Computed values

[r2SCAN+D4+SOC] Ag2Zn2In2Te3Se3 (space group P1) (remark: doubtful: it includes the strain energy of another functional's geometry): energy of mixing from AgZnInTe3 and AgZnInSe3 in the Cm structure = 10.71 meV/atom
[r2SCAN+D4+SOC] AgZnInTe2Se (space group P1, No. 1) (remark: doubtful: it includes the strain energy of another functional's geometry): energy of mixing from AgZnInTe3 and AgZnInSe3 in the Cm structure = 6.480 meV/atom
[DFT-HSE06] Ag2Zn2In2TeSe5 (space group P1, No. 1) (remark: doubtful: it includes the strain energy of another functional's geometry): energy of mixing from AgZnInTe3 and AgZnInSe3 in the Cm structure = 6.270 meV/atom